First-principles data

The Hf_Si–Si_N complex in β-silicon nitride (space group P63/m) (Cs geometry, charge q = +3) was studied in HSE06 at r²SCAN's lattice (remark: further local modes may be missing), where its bond length Si-N (the shortest at the defect) equals 1.661 Å.

A Si atom (bonded to N and 3 C; one of 2 alike) of intact adsorbed SiMe3(NHSiMe3) on clean Rh(111) (1.01 nm⁻² coverage) was studied in r²SCAN+rVV10 (remark: at best metastable, as a reacted form is lower), where its bond length Si-N equals 1.74 Å, its bond length Si-C equals 1.87 Å and its height above the adsorbate-free surface's top heavy atom equals 4.0 Å.

A Si atom (bonded to N and 3 C) of gaseous trimethyl(pyrrolidino)silane (SiMe3(NC4H8)) (isolated molecule) was studied in r²SCAN+rVV10, where its bond length Si-N equals 1.72 Å, its shortest bond length Si-C equals 1.87 Å and its longest bond length Si-C equals 1.88 Å.

A Si atom (bonded to N and 3 C) of intact adsorbed SiMe3(NMe2) on bare GaAs (110) substrate (0.74 nm⁻² coverage) was studied in r²SCAN+rVV10, where its bond length Si-N equals 1.83 Å, its shortest bond length Si-C equals 1.86 Å, its longest bond length Si-C equals 1.87 Å and its height above the adsorbate-free surface's top heavy atom equals 3.2 Å.

Within r²SCAN+rVV10, a Si atom (bonded to N and 3 C) of intact adsorbed trimethyl(pyrrolidino)silane on amorphous Al2O3 surface with OH at an areal density of 7.2 nm⁻² (0.90 nm⁻² coverage) (remark: one small patch, and a learned potential made the glass; the surface is metastable, as it has a lower form; a bond of the surface opens) is found to have a bond length Si-N of 1.82 Å, a shortest bond length Si-C of 1.85 Å, a longest bond length Si-C of 1.88 Å and a height above the adsorbate-free surface's top heavy atom of 1.0 Å.

Within r²SCAN+rVV10, a Si atom (in C4H12NSi; bonded to N and 2 C, and to O of the surface) of reacted SiMe3(NMe2) (split into C4H12NSi (on Ir and O) and CH3 (on O)) on Ir(111), with a quarter layer of O in fcc hollows (2×2) (coverage 0.98 per nm²) (remark: other products may be lower) is found to have a bond length Si-N of 1.81 Å, a shortest bond length Si-C of 1.85 Å, a longest bond length Si-C of 1.87 Å, a bond length Si-O (to the surface) of 1.67 Å and a height above the adsorbate-free surface's top heavy atom of 2.0 Å.

A Si atom (in a molecule with no bond to the surface; bonded to N and 3 C) of intact adsorbed trimethyl(pyrrolidino)silane on amorphous SiO2 surface with OH at an areal density of 4.1 nm⁻² (0.69 nm⁻² coverage) was studied in r²SCAN+rVV10 (remark: one small patch, and a learned potential made the glass; the surface is metastable, as it has a lower form; at best metastable, as a reacted form is lower), where its bond length Si-N equals 1.77 Å, its shortest bond length Si-C equals 1.86 Å, its longest bond length Si-C equals 1.87 Å and its height above the adsorbate-free surface's top heavy atom equals 2.3 Å.

A Si atom (bonded to N and 3 C) of intact adsorbed SiMe3(NMe2) on bare monoclinic ZrO2(-111) (coverage 0.75 per nm²) was studied in r²SCAN+rVV10, where its bond length Si-N equals 1.81 Å, its shortest bond length Si-C equals 1.86 Å, its longest bond length Si-C equals 1.87 Å and its height above the adsorbate-free surface's top heavy atom equals 2.6 Å.

Within r²SCAN+rVV10, a Si atom (in C2H6NSi; bonded to N, and to 3 Ru of the surface) of reacted SiH3(NMe2) (split into C2H6NSi (on Ru) and 3 × H (on Ru)) on clean Ru(0001) (0.99 nm⁻² coverage) (remark: other products may be lower) is found to have a bond length Si-N of 1.69 Å, a shortest bond length Si-Ru (to the surface) of 2.32 Å, a longest bond length Si-Ru (to the surface) of 2.36 Å and a height above the adsorbate-free surface's top heavy atom of 1.8 Å.

Within r²SCAN+rVV10, a Si atom (bonded to N and 3 C; one of 2 alike) of intact adsorbed SiMe3(NHSiMe3) on Si(100)-p(2×2) (clean, buckled dimers) (0.85 nm⁻² coverage) (remark: at best metastable, as a reacted form is lower) is found to have a bond length Si-N of 1.84 Å, a shortest bond length Si-C of 1.85 Å, a longest bond length Si-C of 1.86 Å and a height above the adsorbate-free surface's top heavy atom of 2.4 Å.

Within r²SCAN+rVV10, a Si atom (bonded to N and 3 C; one of 2 alike) of gaseous hexamethyldisilazane (SiMe3(NHSiMe3)) (isolated, in vacuum) is found to have a bond length Si-N of 1.73 Å and a bond length Si-C of 1.87 Å.

Within r²SCAN+rVV10, a Si atom (bonded to 2 N and 2 C) of intact adsorbed SiMe2(NMe2)2 on bare Mo(110) (coverage 0.89 per nm²) (remark: at best metastable, as a reacted form is lower) is found to have a bond length Si-N of 1.80 Å, a shortest bond length Si-C of 1.86 Å, a longest bond length Si-C of 1.88 Å and a height above the adsorbate-free surface's top heavy atom of 3.2 Å.

Within r²SCAN+rVV10, a Si atom (bonded to N and 3 C) of intact adsorbed SiMe3(NMe2) on bare RuAl (110) substrate (1.00 nm⁻² coverage) is found to have a bond length Si-N of 1.82 Å, a shortest bond length Si-C of 1.86 Å, a longest bond length Si-C of 1.88 Å and a height above the adsorbate-free surface's top heavy atom of 3.5 Å.